First-principles data

α-cristobalite SiO2(101) surface with 4.9 single silanol groups per nm², band of the Si-O stretch of OH bonded to Si (mixed with the motion of the slab's own bonds; the higher in wavenumber of 2 such; 2 modes per cell) at the reacting site after the step O-SiMe3* + ZrCl4 → O-ZrCl3* + SiMe3Cl (earlier: SiMe3(NMe2) binds at O-H and loses NMe2 as HNMe2), 1.6 nm² cell / rev-vdW-DF2 (remark: such values missed their lab check in r2SCAN+rVV10; the product may have lower forms) / harmonic vibrational frequency (intensity-weighted average) 958 cm⁻¹